Computed values

* bare Mo(110), surface Mo atom (bonded to 10 Mo, and to Hf of the adsorbate; 0.1 Å above the adsorbate-free surface's top heavy atom) beside intact adsorbed HfCp2Me2, coverage 0.89 per nm²: RPBE ΔSCF on r²SCAN+rVV10 geometries (remark: its lab check passed, but had no case like this; partly dissociated, with a bond stretched by over 18%; at best metastable, as a reacted form is lower) Mo 3d5/2 binding energy (referenced to the Fermi level, calibrated to one measured line) 227.74 eV, ΔEB(Mo 3d5/2) relative to the substrate line -0.15 eV